With HSE, we obtain for H interstitial near the interface between Al2O3 and As-terminated GaAs(001) (2.4 Å into the GaAs from interface 2, the lower As-terminated (001) face of GaAs against Al2O3, bonded to 1 As at charge +1, bonded to 1 Ga at charge -1) (remark: one site in one model; one charge is only metastable; its depth differs with its charge; this method missed its lab check; includes rebonding) a vertical transition level relative to the valence band maximum of GaAs, q = 0 → +1 of 0.39 eV, a structural relaxation energy after vertical charging, q = 0 to q = +1 of 1.75 eV and a total mass-weighted displacement, +1/0 of 11.9 amu^½ Å.

With RPBE on r2SCAN geometries, we obtain for substitutional Ag on the W site in amorphous Ru46W28N26 (averaged over sites) (remark: not checked against measurements; a learned potential made the glass; some hops end in hardly any well; only 2 sites gave a value; sites were chosen for an easy hop of the host's atom) a vacancy exchange barrier with a neighboring W vacancy of 0.96 eV and an activation energy of the vacancy hop relative to that of W itself (difference in barriers minus vacancy binding) of -0.12 eV.

Calculations on the dangling orbital on indium coordinated by two As and one O in the vicinity of the interface that Al2O3 forms with the In-terminated (001) surface of InAs (0.7 Å into the InAs from interface 2, the lower cation-terminated (001) face of InAs against Al2O3, total charge +1, reaction: In-H + H on an anion → bare In + H2) with HSE (remark: one path at one site in one model; not checked against measurements) yield an initial-state energy relative to an isolated neutral dangling bond, gas-phase H2 and a hole at the valence-band maximum of InAs of -1.28 eV, an energy of the transition state measured from the separated neutral dangling bond, H2 gas molecule and hole at the top of the InAs valence band of -0.54 eV and a product-state energy referenced to the neutral dangling bond alone, gaseous H2 and a hole at the valence band edge of InAs of -0.63 eV.

Calculations on an O atom (bonded to 2 Ga and 1 Zn; 3.54 Å from the defect) at interstitial H (charge -1; as H on metal; nearest metals Ga at 1.6 Å, Ga at 3.3 Å, Ga at 3.4 Å, Ga at 3.5 Å and Ga at 3.5 Å) in amorphous Ga-Zn oxide (Ga:Zn = 2:1) with r²SCAN (remark: such values missed their lab check; a learned potential made the glass; usually not the lowest form at this charge) yield a C_Q(¹⁷O) of 4.67 MHz and an electric field gradient asymmetry parameter of 0.67.

With PBEsol with a finer k-mesh on r2SCAN+rVV10 geometries, we obtain for a short-circuited TaN(111)/Hf0.5Zr0.5O2(001)/TaN(111) capacitor with a polar Pca2_1 film and Ta-terminated electrodes (8 cation monolayers, ordered alloy, rock-salt TaN coherently strained to the film, ideal abrupt single-domain model, polarization with respect to cubic fluorite (Fm-3m), O-deficient top interface with 1/2 O missing per outermost cation, P toward the top interface) (remark: the same calculation in HSE06 missed its lab check; an electrode reconstructed) an electron barrier Φe at the interface with negative bound polarization charge of 0.78 eV, an electron barrier height for polarization directed toward the interface of 0.47 eV, a p-type Schottky barrier with polarisation pointing away from the interface of 3.25 eV and a hole barrier Φh at the interface with positive bound polarization charge of 3.56 eV.

With r²SCAN, we obtain for the F-43m AlAs host with selenium incorporated at 1.56% of the arsenic lattice positions (3.4×10²⁰ cm⁻³) (periodic dopants in the neutral charge state, lattice vectors of the r2SCAN-relaxed undoped host, spin-orbit effects omitted) (remark: not checked against measurements) a band velocity at the Fermi surface normalized to the undoped band's (corrected for the dopant array's band folding) of 1, an unfolded-band spectral weight at kF of 96 %, a Se band character at EF of 2.0 % and a projected weight of the undoped band on the atom to be replaced, at the Fermi surface of 0.7 %.

With PBEsol on rescaled r2SCAN geometries, we obtain for a freestanding 0.71 nm (0001) film of WC (P-6m2) (5 atomic layers thick, W-terminated top and bottom, top side covered with 6.8 ordered N adatoms per nm², current in the [11-20] direction at 300 K) (remark: not checked against measurements) a ballistic electrical conductance per unit width with a rigid -0.2 eV shift of the Fermi level of 7.65 G₀/nm, a ballistic electrical conductance per unit width with a rigid -0.1 eV shift of the Fermi level of 7.06 G₀/nm, a ballistic electrical conductance per unit width with a rigid +0.1 eV shift of the Fermi level of 5.31 G₀/nm and a ballistic electrical conductance per unit width with a rigid +0.2 eV shift of the Fermi level of 4.39 G₀/nm.

Calculations on the reaction O-H* + Ta(NMe2)5 → O-Ta(NMe2)4* + HNMe2 (first ligand exchange) on hydroxylated monoclinic HfO2(-111), with 2.3 terminal OH, 2.3 bridging OH and 2.3 H2O per nm² (1.31 nm² cell) with r2SCAN+rVV10 (remark: this method missed its lab check on barriers) yield an energy barrier measured from the adsorbed state of 0.13 eV, a ΔE‡ measured from the infinitely separated reactants of -0.83 eV and an activation energy of the reverse reaction starting from the adsorbed products of 0.49 eV.

Calculations on the gas-phase silylation Cu(dmap)2 + SiHCl3 → Cu(SiCl3)(dmap) + Hdmap (Hdmap: 1-dimethylamino-2-propanol, dmap: 1-dimethylamino-2-propoxide) with PBE0-D3(BJ)//ωB97X-D3(BJ) (remark: not checked against measurements) yield an enthalpy change from reactants to products at 298 K of 63.4 kJ/mol.

With r2SCAN ΔSCF on r2SCAN+rVV10 geometries, we obtain for an F atom (bonded to Al of the surface; F-surface Al 1.66 Å) of the adsorbed product of the step WF5* → WF4* + F* (earlier: WF6 dissociates at its bond to F) on Al2O3(0001) (α phase, clean surface) (coverage 0.73 × 10¹⁴ cm⁻²) (remark: not checked against measurements; the product may have lower forms) a F 1s BE shift (reference: F attached to W in WF6 vapor) of -4.89 eV, an initial-state contribution to the F 1s core-level shift relative to F bonded to W in gas-phase WF6 of -5.06 eV and a final-state relaxation contribution to the F 1s chemical shift from fluorine bonded to tungsten in the free WF6 molecule of 0.17 eV.

With harmonic transition-state theory on r2SCAN+rVV10//rev-vdW-DF2, we obtain for the reaction Ni(CH2CHCH2)(Cp)* → Ni(Cp)* + CH2CHCH2* on Ni-terminated δ-Ni2Si(100) (axes b < a < c) precovered with 13.4 Si per nm² (slab area 1.05 × 10⁻¹⁴ cm² per cell) (remark: the same calculation in rev-vdW-DF2 missed its lab check on clean surfaces' barriers; the surface itself rearranges; may be too fast, as any rise to the separated fragments isn't counted) a log10 kf(200 °C) in s⁻¹ of 13.0, a log10 kf(300 °C) in s⁻¹ of 13.1, a log10 kf(400 °C) in s⁻¹ of 13.1 and a reactive sticking coefficient at 300 °C (log10) of 0.0.

With RPBE, we obtain for a single Ti adatom on Ta(110) under 1.5% of biaxial tension (remark: the same calculation in r2SCAN+rVV10 missed its lab check on metal adatoms; functionals disagree on its spin) an adsorption energy relative to the free atom (negative = bound) of -4.444 eV.

With rev-vdW-DF2, we obtain for SiH3Cl adsorbed on Si-terminated CoSi2(111) precovered with 3.4 acac per nm² (1.49 nm² cell, acac: acetylacetonate) (remark: this method missed its lab check on clean surfaces; the layer has a lower arrangement that the search missed; the clean surface's cell may differ in width) an adsorption energy difference from the bare surface (positive if weaker) of 0.06 eV.

Calculations on a freestanding 1.13 nm (101) film of TiAl3 (I4/mmm) (Al3Ti-type (D022), 13 atomic planes, Al termination on both sides, truncated 0.87 Å above the next Al layer) with PBEsol on rescaled r2SCAN geometries (remark: this method missed its lab check on elements' work functions) yield a work function of 4.06 eV.

Calculations on an O atom (bonded to 4 In; 3.06 Å from the defect) at an O vacancy (charge 0; the missing O was bonded to 3 In and 1 Ga; nearest metals Ga at 1.7 Å, In at 1.9 Å, In at 2.4 Å, In at 2.9 Å and In at 3.5 Å) in amorphous In-Ga-Zn oxide (In:Ga:Zn = 10:1:1) with LAK on r2SCAN geometries (remark: such values missed their lab check; a learned potential made the glass) yield a C_Q(¹⁷O) of 1.87 MHz.

With r²SCAN, we obtain for the F-43m InSb host with carbon incorporated at 1.56% of the antimony lattice positions (2.3×10²⁰ cm⁻³) (periodic dopant array, charge state q = 0, cell fixed to the undoped r2SCAN+rVV10 lattice, no SOC) (remark: not checked against measurements) a Fermi energy below the valence band edge for jellium doping of the pure host to the same hole density of 0.127 eV.